## GeH4 on the hydroxylated (111) surface of cubic bixbyite In2O3, 3.4 bridging OH nm⁻², undissociated, 0.56 molecules/nm²
r2SCAN+rVV10 results
shortest nonbonded H···In distance between adsorbate H and surface In: 2.65 angstrom
largest Δd(Ge-H) on adsorption: 0.007 angstrom

## SiH3(NMe2) adsorbed on InP(100)-(2×2), ending in P dimers with one H each, undissociated, 0.72 molecules/nm²
r2SCAN+rVV10 results
shortest nonbonded H···In distance between adsorbate H and surface In: 3.14 angstrom
largest Δd(Si-H) on adsorption: 0.010 angstrom